Calculated properties

Task: estimate the hybrid DFT (HSE06) result for L12 Rh3V (+0.75% strain applied along the [111] axis).
Answer: frequency of the lowest Γ-point optical mode (negative values denote imaginary frequencies) 107.0 cm⁻¹

Q: What does DFT (r2SCAN) give for LiInSeS in I212121?
A: The volumetric mass density is 3.946 g/cm3, the nearest-neighbor distance averaged over all atoms is 2.484 angstrom, the lattice constant a is 5.784 angstrom, the cell length b is 5.907 angstrom, the unit-cell edge length c is 11.47 angstrom and the mean In-site bond distance (CN = 4) is 2.537 angstrom.